Simulation summary

Calculations on the (01-12) surface of Ni2Ga2Si [P-3m1] with RPBE yield an E_ads(C) from RPBE of 2.92 eV, an E_ads(O) from RPBE of 0.20 eV and a carbon adsorption energy minus oxygen adsorption energy calculated with the RPBE functional of 2.73 eV.
Calculations on the (001) surface of ZrPS [P4/nmm] with r2SCAN+rVV10 yield a WF of 4.6 eV.
Calculations on trigonal MgZrTeO6 [No. 150] with r2SCAN yield a formation enthalpy of -2.5 eV/atom.
With VASP (PBE, initial state), we obtain for the HO–Si(NH)–CH2–Si–F dimer under +0.5% strain a left-atom Si 2p core level shift of 0.18 eV and a Si(2p) core-electron binding energy shift at the right atom of 0.82 eV.
Calculations on diamond (111) terminated with 2/3 H and 1/3 Br under −1.5% strain with PBEsol (remark: counted from the hydrogen-terminated face) yield a surface stress change of -0.949 N/m.
With r2SCAN, we obtain for a (0001)-oriented surface of hexagonal SmPdP [No. 194] a surface formation energy of 1.5 J/m2.
Calculations on orthorhombic BaAg [No. 62] with r2SCAN yield a formation enthalpy of -0.3 eV/atom.
With HSE06, we obtain for trigonal PdHfS4 [No. 164] a theoretical minimum direct energy gap of 1.56 eV.